Simulation summary

ZrCl3⁺ + SiCl3 + 2e⁻ channel in electron ionization of gas-phase Zr(SiCl3)Cl3 | ωB97M-V//ωB97X-D3(BJ) (remark: not checked against measurements) | thermochemical threshold Eth(0 K): 10.34 eV
gas-phase dissociative electron attachment e⁻ + Al(iPr) → Al + iPr⁻ | PBE0-D3(BJ)//ωB97X-D3(BJ) (remark: not checked against measurements) | thermochemical threshold Eth(0 K): 2.82 eV
gas-phase dissociative electron attachment e⁻ + Ni(OH)(Me-amd) → Ni(OH) + Me-amd⁻, Me-amd: N,N'-dimethylacetamidinato | B2GP-PLYP-D3(BJ)//ωB97X-D3(BJ) (remark: not checked against measurements; spin-contaminated; an electronic state is unsure) | thermochemical threshold Eth(0 K): 2.42 eV
gas-phase dissociative ionization e⁻ + SiF3(SMe) → SiF2(SMe) + F⁺ + 2 e⁻ | r2SCAN-D4//ωB97X-D3(BJ) (remark: not checked against measurements) | thermochemical threshold Eth(0 K): 24.21 eV
gas-phase ion-pair formation e⁻ + SnHEt → SnEt⁺ + H⁻ + e⁻ | PBE0-D3(BJ)//ωB97X-D3(BJ) (remark: not checked against measurements) | thermochemical threshold Eth(0 K): 8.63 eV
gas-phase dissociative electron attachment e⁻ + BiMe3 → BiMe2 + CH3⁻ | PBE0-D3(BJ)//ωB97X-D3(BJ) (remark: not checked against measurements) | thermochemical threshold Eth(0 K): 2.22 eV
the gas-phase dissociative electron attachment e⁻ + SiH3(SH) → SiH3⁻ + SH | ωB97M-V//ωB97X-D3(BJ) (remark: not checked against measurements) | thermochemical threshold Eth(0 K): 2.32 eV
gas-phase dissociative ionization e⁻ + Mg(NH2)(OtBu) → Mg(OtBu) + NH2⁺ + 2 e⁻ | r2SCAN-D4//ωB97X-D3(BJ) (remark: not checked against measurements) | thermochemical threshold Eth(0 K): 14.38 eV
dissociative electron capture by gaseous CCl2I to give CClI⁻ and atomic chlorine | B2GP-PLYP-D3(BJ)//ωB97X-D3(BJ) (remark: not checked against measurements) | thermochemical threshold Eth(0 K): 1.06 eV
gas-phase reaction e + GaS → S⁺ + Ga + 2e | ωB97M-V//ωB97X-D3(BJ) (remark: not checked against measurements) | thermochemical threshold Eth(0 K): 13.89 eV
the gas-phase dissociative ionization e⁻ + ZnEt2(PMe3) → ZnEt(PMe3) + C2H5⁺ + 2 e⁻ | B2GP-PLYP-D3(BJ)//ωB97X-D3(BJ) (remark: not checked against measurements) | thermochemical threshold Eth(0 K): 10.89 eV
the gas-phase ion-pair formation e⁻ + SiCl2(OMe) → SiCl(OMe)⁺ + Cl⁻ + e⁻ | PBE0-D3(BJ)//ωB97X-D3(BJ) (remark: not checked against measurements) | thermochemical threshold Eth(0 K): 8.31 eV
the gas-phase dissociative electron attachment e⁻ + PdCp(allyl) → PdCp⁻ (rearranged) + allyl | r2SCAN-D4//ωB97X-D3(BJ) (remark: not checked against measurements) | thermochemical threshold Eth(0 K): 1.74 eV
gas-phase ion-pair formation e⁻ + AsCl2(NHMe) → AsCl(NHMe)⁺ + Cl⁻ + e⁻ | r2SCAN-D4//ωB97X-D3(BJ) (remark: not checked against measurements) | thermochemical threshold Eth(0 K): 6.82 eV
the gas-phase dissociative ionization e⁻ + CrOF2 → CrOF + F⁺ + 2 e⁻ | ωB97M-V//ωB97X-D3(BJ) (remark: not checked against measurements) | thermochemical threshold Eth(0 K): 22.30 eV
the gas-phase dissociative electron attachment e⁻ + HfCl3(O2CH) → HfCl2(O2CH) + Cl⁻ | PBE0-D3(BJ)//ωB97X-D3(BJ) (remark: not checked against measurements) | thermochemical threshold Eth(0 K): 1.61 eV
the gas-phase dissociative electron attachment e⁻ + MgI(NH2) → Mg(NH2) + I⁻ | r2SCAN-D4//ωB97X-D3(BJ) (remark: not checked against measurements) | thermochemical threshold Eth(0 K): 0.46 eV
gas-phase electron-impact dissociative ionization Y(OH) + e⁻ → Y⁺ + OH + 2e⁻ | PBE0-D3(BJ)//ωB97X-D3(BJ) (remark: not checked against measurements; a ground state's spin is unsure) | thermochemical threshold Eth(0 K): 11.68 eV
the gas-phase dissociative ionization e⁻ + i-Si4H10 → SiH(SiH3)2⁺ + SiH3 + 2 e⁻ | r2SCAN-D4//ωB97X-D3(BJ) (remark: not checked against measurements) | thermochemical threshold Eth(0 K): 10.49 eV
gas-phase DEA reaction WH2Cl2 + e⁻ → WHCl2 + H⁻ | r2SCAN-D4//ωB97X-D3(BJ) (remark: not checked against measurements) | thermochemical threshold Eth(0 K): 2.29 eV
gas-phase electron-impact dissociative ionization MoBr2(CO)2 + e⁻ → CO⁺ + MoBr2(CO) + 2e⁻ | B2GP-PLYP-D3(BJ)//ωB97X-D3(BJ) (remark: not checked against measurements) | thermochemical threshold Eth(0 K): 16.01 eV
the gas-phase ion-pair formation e⁻ + Zr(MeCp)Me(OMe) → ZrMe(OMe)⁺ + MeCp⁻ + e⁻ | r2SCAN-D4//ωB97X-D3(BJ) (remark: not checked against measurements) | thermochemical threshold Eth(0 K): 8.74 eV
Cl⁻ formation from gaseous NbOCl3 by electron-induced ion-pair dissociation, leaving NbOCl2⁺ | ωB97M-V//ωB97X-D3(BJ) (remark: not checked against measurements) | thermochemical threshold Eth(0 K): 9.54 eV
gas-phase dissociative electron attachment e⁻ + CuCp(CNMe) → Cu(CNMe)⁻ (as loosely held pieces) + Cp, CNMe: methyl isocyanide | B2GP-PLYP-D3(BJ)//ωB97X-D3(BJ) (remark: not checked against measurements) | thermochemical threshold Eth(0 K): 3.20 eV
Nb(NH2)⁺ + NH2 + 2e⁻ channel in electron ionization of gas-phase Nb(NH2)2 | B2GP-PLYP-D3(BJ)//ωB97X-D3(BJ) (remark: not checked against measurements) | thermochemical threshold Eth(0 K): 10.58 eV
gas-phase dissociative electron attachment e⁻ + Nb(OMe) → Nb + OCH3⁻ | PBE0-D3(BJ)//ωB97X-D3(BJ) (remark: not checked against measurements) | thermochemical threshold Eth(0 K): 2.66 eV
gas-phase dissociative ionization e⁻ + SiMeI → SiMe + I⁺ + 2 e⁻ | CCSD(T)//ωB97X-D3(BJ) (remark: not checked against measurements) | thermochemical threshold Eth(0 K): 13.27 eV
dissociative electron capture by gaseous Ti(O)H2 to give TiH2⁻ and atomic oxygen | PBE0-D3(BJ)//ωB97X-D3(BJ) (remark: not checked against measurements; a ground state's spin is unsure) | thermochemical threshold Eth(0 K): 6.06 eV
dissociative electron capture by gaseous OsO2F2 to give OsO2F⁻ and atomic fluorine | ωB97M-V//ωB97X-D3(BJ) (remark: not checked against measurements) | thermochemical threshold Eth(0 K): 0.72 eV
the gas-phase dissociative ionization e⁻ + TeH(NEtMe) → Te(NEtMe)⁺ + H + 2 e⁻ | B2GP-PLYP-D3(BJ)//ωB97X-D3(BJ) (remark: not checked against measurements; a ground state's spin is unsure) | thermochemical threshold Eth(0 K): 9.71 eV
gas-phase dissociative electron attachment e⁻ + SnMe(SiH3) → Sn(SiH3) + CH3⁻ | PBE0-D3(BJ)//ωB97X-D3(BJ) (remark: not checked against measurements) | thermochemical threshold Eth(0 K): 2.30 eV
gas-phase dissociative attachment (e + Te(NH2)2 → NH2 + Te(NH2)⁻) | r2SCAN-D4//ωB97X-D3(BJ) (remark: not checked against measurements) | thermochemical threshold Eth(0 K): 0.63 eV